DFT results

r2SCAN predicts that Al1 Na3 O3(001) surface (space group C2/m, monoclinic) (remark: perhaps lowered by a distortion) has a specific surface energy of 0.70 J/m².
r2SCAN gives B6 P1 (space group R-3m, rhombohedral) a volume of 8.7 Å3/atom.
r2SCAN predicts that Mo1 W7 (space group Im-3m, cubic) has a volume of 15.9 Å3/atom.
r2SCAN gives B2 IrAl (space group Pm-3m) a volume of 13.4 Å3/atom.
r2SCAN predicts that Se2 Ta2 Te1 (space group P21/m, monoclinic) has a shear modulus G of 45 GPa and an E of 112 GPa.
r2SCAN gives Ba4 N4 Ta1 (space group C2/c, monoclinic) a volume of 22.6 Å3/atom.
r2SCAN gives NaLaBiScO6 (space group Pc) a ΔE_f of -2.54 eV per atom.
r2SCAN predicts that Ba1 Nb3 O6 (space group Immm, orthorhombic) has a theoretical band-gap energy of 0.00 eV.
r²SCAN+D4 gives Bi1 Se1 (space group R-3m, rhombohedral) a ρ of 8.22 g cm⁻³, a ΔE vs. competing phases of 145 meV atom⁻¹ and a density of states at the Fermi energy of 0.64 per eV per atom. As measured, Bi1 Se1 (nevskite, P-3m1) has a density of 8.31 g/cm³.
r²SCAN+rVV10 predicts that Pd4Be19 (space group P-43m) (no spin) has a volume of 9.3 Å3/atom.
r2SCAN gives Ga1 Hg1 Li1 S3(310) surface (space group Cc, monoclinic) a specific surface energy of 0.48 J/m².
r²SCAN+rVV10 predicts that In5 Li1 S4 Se4 (space group F-43m, cubic) has a shear modulus G of 22 GPa and an E of 59 GPa.